Simulation summary

Compound & Symmetry & Case & Theory & Remark & Result \\
\hline
amorphous 2:3:1 indium-gallium-zinc oxide & - & Ga atom (with a share of the trapped electrons; neighbours O at 1.90, 1.97, 1.97 and 2.00 Å; nearest metal Ga at 2.91 Å; 1.83 Å from the defect) at an O vacancy (charge 0; the missing O was bonded to 1 In and 2 Ga; nearest metals In at 1.6 Å, Ga at 1.8 Å, Ga at 2.1 Å, In at 2.9 Å and In at 3.6 Å) & r²SCAN & not checked against measurements; a learned potential made the glass; with the core hole its sign may differ & initial-state Ga 1s binding-energy shift (relative to its element's mean in the defect-free film) 0.32 eV; initial-state Ga 1s binding-energy shift (relative to the same atom without the defect) 0.34 eV \\
reaction HCOOH* → HCO* + OH* on Ru(0001) precovered with 1.3 cod per nm² & - & 1.59 nm² cell, cod: 1,5-cyclooctadiene & harmonic transition-state theory on rev-vdW-DF2 & this method missed its lab check on clean surfaces' barriers; any barrier to entering the layer is left out & log10 of the reaction probability per collision from the gas (300 °C, if the layer doesn't block it) -0.1 \\
SiC & P6$_{3}$mc & C substituting for Si at the 90° Si-core basal Shockley partial, 4H polytype, Burgers vector 1/3⟨1-100⟩, line along ⟨11-20⟩, glide plane (0001), core structure: glide set, with the double-period reconstruction, one defect per 12.3 Å of line & r²SCAN & - & distance from C to its nearest atom (in the bulk, charge 0) 1.67 Å; Löwdin charge of C (in the bulk, charge 0) 0.11 e; relaxation volume (in the bulk, charge 0) -9.8 Å³ \\
Si0.5Ge0.5(100), with OH on each dimer's Si and H on its Ge, on alternate sides of the row & - & etch step (*GeH)(*Si)2Si(OH) + HCl(g) → (*Si)2SiCl(OH) + *GeH2 (HCl breaking the Si-Ge dimer bond), at a site where one Si atom starts bonded to O at 1.66, Si at 2.35, Si at 2.37, Ge at 2.47 Å, 1.22 nm² cell & r²SCAN+rVV10 & not checked against measurements; one random arrangement of the alloy & adsorption energy before reaction (negative if bound) -0.47 eV; reaction energy (from the separated reactants to the product) -1.12 eV \\